| formula | space group | theory | enthalpy of formation [eV atom⁻¹] |
|---|---|---|---|
| Ge1 Mo5 Nb6 | Immm, #71 | DFT-r2SCAN | -0.16 |